Formula	Case	Method	Remark	Result
amorphous In-Ga-Zn-O (In:Ga:Zn = 1:2:1)	O atom (bonded to 2 Ga and 1 Zn; 2.24 Å from the defect) at interstitial H (charge +1; as a hydroxyl; nearest metals Ga at 2.4 Å, Ga at 2.4 Å, Zn at 2.4 Å, Ga at 2.7 Å and Zn at 2.8 Å)	LAK on r2SCAN geometries	such values missed their lab check; a learned potential made the glass	quadrupole coupling C_Q of ¹⁷O 4.61 MHz
antipolar ZrO2 (orthorhombic, Pbca, No. 61) with cation-site occupancies of 3.12% La and 3.12% Al and a compensating O-site vacancy fraction of 1.56%	fully relaxed, single Zr30LaAlO63 SQS	r2SCAN+rVV10	-	effective coordination number of La 6.6; mean bond length of La 2.433 Å; effective coordination number of Zr 6.7; mean bond length of Zr 2.145 Å; effective coordination number of Al 5.6; mean bond length of Al 1.964 Å
a-Ga2O3	O atom (bonded to 3 Ga; 2.35 Å from the defect) at interstitial H (charge -1; as H on metal; nearest metals Ga at 1.7 Å, Ga at 1.8 Å, Ga at 2.6 Å, Ga at 3.2 Å and Ga at 3.4 Å)	r²SCAN	not checked against measurements; a learned potential made the glass; usually not the lowest form at this charge; without the cell's charged background, about 0.2 eV higher per unit of positive charge; with the core hole its sign may differ	initial-state O 1s binding-energy shift (relative to its element's mean in the defect-free film) -0.21 eV; initial-state O 1s binding-energy shift (relative to the same atom without the defect) -0.33 eV
a-TiO2 with a surface OH coverage of 4.1 per nm²	reaction O-H* + HfCl4 → O-HfCl3* + HCl at a full inhibitor layer of butanethiol (bound by BuSH + OH* → C4H9S* + H2O; 2.7 per nm²), less one molecule per cell,, A = 1.46 nm², P = 10 Pa	transition-state theory on HSE06-D3(BJ)//r2SCAN+rVV10	not checked against measurements; an unconfirmed saddle; one patch of a glass that a learned potential made; the separated products may be too high; with estimated vibrations	log10 of the net rate per site in s⁻¹, ignoring competing reactions (150 °C) -1.5
polar orthorhombic (Pca21) HfO2 with Ce on 12.5% of the cation sites, with the dopants filling adjacent cation planes in turn, normal to the polar phase's c axis	stress-free, Hf28Ce4O64 cell, uniform polarization reversal with the polar and spacer layers swapping roles	r²SCAN	not checked against measurements; another path to the same state is lower	switching barrier 44.9 meV per formula unit
elementary step CH2CHCC* + * → CHCHCC* + H* on Mo(111)	-	r2SCAN+rVV10//rev-vdW-DF2	the same calculation in rev-vdW-DF2 missed its lab check	activation barrier from the adsorbed reactant 0.70 eV
O-vacancy defect in a-In-Ga-Zn-O of metal composition In:Ga:Zn = 2:1:1 (atomic)	structure 5, 171 atoms per cell	r²SCAN	a learned potential made the glass; not checked against measurements	long-range migration barrier from the deepest site (charge +2) 1.44 eV
fragmentation of gas-phase CF2=CH into neutral CF2C and the atomic hydrogen anion upon electron capture	parent molecule: 2,2-difluorovinyl radical	r2SCAN-D4//ωB97X-D3(BJ)	not checked against measurements	thermochemical threshold energy at 0 K 4.03 eV